Computed values

Compound & Space group & Theory & Remark & Formation energy [eV per atom] \\
\hline
monoclinic Ga2Hf2O7 & No. 12 & DFT-r2SCAN & - & -2.8 \\
MgLaYAl & F-43m & DFT (LDA) & - & -0.3 \\
tetragonal BeCa3O4 & No. 121 & DFT-r2SCAN & - & -2.8 \\
monoclinic NaAuSrSe2 & No. 13 & revTPSS & doubtful: it includes the strain energy of another functional's geometry & -1.2 \\
orthorhombic Al4HfTiO10 & No. 38 & r2SCAN+D3(BJ)-ATM & - & -3.4 \\
cubic Ca3MgTe4 & No. 221 & optB88-vdW & - & -1.6 \\
InGa3Sb4 & Amm2 & DFT-r2SCAN & - & -0.2 \\
MnCoNiTl & F-43m & PET-OMat-S (machine-learned potential) & - & 0.2 \\
tetragonal Cs2Rb2OAt2 & No. 139 & DFT-r2SCAN & - & -1.5 \\
LaIr2B2C & I4/mmm & DFT-PBEsol & - & -0.6 \\
tetragonal Al4AsTe3 & No. 139 & DFT (LDA) & - & -0.2 \\
Ga4Sn2TeS & I-4 & DFT-PBEsol & - & -0.2 \\
orthorhombic Ta2VIr3Rh3Zn3 & No. 44 & DFT (LDA) & doubtful: it includes the strain energy of another functional's geometry & -0.6 \\
orthorhombic TlPSSe2 & No. 71 & DFT-HSE06 & - & -0.3 \\
cubic LiNbOsSi & No. 216 & N12 & - & -0.6 \\
monoclinic Mg2Zn2Se3Te & No. 5 & DFT-HSE06 & - & -1.0 \\
trigonal Nb3VSi2C2 & No. 156 & DFT-r2SCAN & - & -0.6 \\
tetragonal LiCuAl2Se4 & No. 82 & LAK & doubtful: it includes the strain energy of another functional's geometry & -1.0 \\
orthorhombic Y2C & No. 63 & DFT-HSE06 & doubtful: it includes the strain energy of another functional's geometry & -0.3 \\
Ag2CdSiSe4 & Pmn21 & DFT-r2SCAN & - & -0.5 \\
BeZn2SeTeS & Cm & WC & doubtful: it includes the strain energy of another functional's geometry & -0.6 \\
tetragonal TiTaZrAl5 & No. 123 & DFT-HSE06 & - & -0.4 \\
rhombohedral Au2SnGeBr6 & No. 148 & MACE-MPA-0+D3(BJ) (machine-learned potential) & - & -0.6 \\
monoclinic Sn2Ge3S2Te3 & No. 8 & DFT-HSE06 & - & -0.2 \\